Simulation summary

With r2SCAN, we obtain for tetragonal RbFe₂P₂O₈ (I4̄, No. 82) a net magnetic moment μ of 0.00 μB/atom. Calculations on TlInTe2 (I-4m2) with r2SCAN+rVV10 yield a net magnetic moment μ of 0.00 μB/atom. With r2SCAN, we obtain for CuIrO2 (R-3m) a net magnetic moment μ of 0.00 μB/atom. With r2SCAN, we obtain for tetragonal SnMnNa₂Se₄ (I4̄, No. 82) a net magnetic moment μ of 0.00 μB/atom. With r2SCAN, we obtain for cubic Rh₇Zr₄Si₆ (Im3̄m, No. 229) a net magnetic moment μ of 0.00 μB/atom. With r2SCAN, we obtain for tetragonal CoCa₂H₅ (I4mm, No. 107) a net magnetic moment μ of 0.00 μB/atom. Calculations on 2H-WSe₂ with r2SCAN+D4 yield a net magnetic moment μ of 0.00 μB/atom. Calculations on orthorhombic Fe₂RbSe₂S (Cmcm, No. 63) with r2SCAN+rVV10 yield a net magnetic moment μ of 0.00 μB/atom. With r2SCAN, we obtain for KFeO2 (Ima2) a net magnetic moment μ of 0.00 μB/atom. With r2SCAN, we obtain for monoclinic MgAg₂F₈ (C2/m, No. 12) a net magnetic moment μ of 0.00 μB/atom. Calculations on triclinic Pb₆C₂₄ClF₁₁ (P1, No. 1) with r2SCAN+rVV10 yield a net magnetic moment μ of 0.00 μB/atom. With r2SCAN0, we obtain for delta-AlLiO₂ a net magnetic moment μ of 0.00 μB/atom. Calculations on trigonal Sn₃CuBiSe₅ (P3m1, No. 156) with r2SCAN yield a net magnetic moment μ of 0.00 μB/atom. Calculations on cubic Rb₃OI (Pm3̄m, No. 221) with r2SCAN+rVV10 yield a net magnetic moment μ of 0.00 μB/atom. With r2SCAN, we obtain for triclinic BiK₃O₄ (P1̄, No. 2) a net magnetic moment μ of 0.00 μB/atom. Calculations on cubic TlRhK₂ (Fm3̄m, No. 225) with r2SCAN yield a net magnetic moment μ of 0.00 μB/atom.